DFT results

| crystal | system | functional | remark | result |
|---|---|---|---|---|
| *SiCl3I → *SiCl2I + *Cl on CoSi2(111) (Si-terminated) | - | RPBE//rev-vdW-DF2 | the reactant is unbound in this method, so this means little | activation energy from the adsorbed reactant 1.38 eV |
| cyclo[C(CHCH2)CHCHCHCH]* + * → cyclo[C(CHCH)CHCHCHCH]* + H* over Rh(211) | - | RPBE//rev-vdW-DF2 | - | activation energy from the adsorbed reactant 0.96 eV |
| the reaction SiH2F2* → SiHF2* + H* on Ni/Si-terminated NiSi(111) | - | optB88-vdW//rev-vdW-DF2 | the same calculation in rev-vdW-DF2 missed its lab check | activation energy from the adsorbed reactant 0.27 eV; transition-state energy referenced to the vapor-phase reactant -0.06 eV |
| elementary step CH3CH* → CH2CH* + H* at the Co/Si-terminated (100) surface of CoSi | - | RPBE//rev-vdW-DF2 | - | activation energy from the adsorbed reactant 0.30 eV |
| H loss from Ta(NH3)F* to give Ta(NH2)F* and H* on the N-terminated (10-11) facet of epsilon-TaN | - | RPBE//rev-vdW-DF2 | - | activation energy from the adsorbed reactant 0.69 eV |
| MoO2Br2* dissociation to MoO2Br* + Br* on NH/Mo(110) with 10.7 NH species/nm² | 1.12 nm² cell | rev-vdW-DF2 | this method missed its lab check on clean surfaces' barriers; the layer rearranges into a higher form than its reference, and a lower one may exist; the barrier may be far too high, as the path may not begin at the reactant's lowest pose; the saddle has no imaginary mode on a rigid slab | activation energy from the adsorbed reactant 0.85 eV |
| reaction cyclo[CCCHCHCH]* → CCHCHCHC* on Si-terminated C49-TiSi2(021) (axes a < c < b) | - | r²SCAN+rVV10//rev-vdW-DF2 | the same calculation in rev-vdW-DF2 missed its lab check; a much lower path may exist | activation energy from the adsorbed reactant 1.60 eV |
| *CHCHN → *C2H2 + *N on NiSi2(111) (Si-terminated) | - | RPBE//rev-vdW-DF2 | the surface itself rearranges | activation energy from the adsorbed reactant 1.93 eV |